DFT results

According to optB88-vdW//rev-vdW-DF2, SiH3N(CH3)2 adsorbed on Si-terminated Mo3Si(110) precovered with 3.0 CO per nm² (1.35 nm² cell) (remark: the same calculation in rev-vdW-DF2 missed its lab check on clean surfaces) has an adsorbate binding energy (negative = attractive) of -2.15 eV and a change in E_ads with respect to the pristine surface (positive = less strongly bound) of -0.05 eV.

According to RPBE//rev-vdW-DF2, CH3OH adsorbed on the Rh(211) surface precovered with 2.8 × 10^14 CH2CHCH2/cm² (slab area 1.07 × 10⁻¹⁴ cm² per cell) (remark: the same calculation in rev-vdW-DF2 missed its lab check on clean surfaces) has an adsorbate binding energy (negative = attractive) of 0.22 eV and a change in E_ads with respect to the pristine surface (positive = less strongly bound) of 0.42 eV.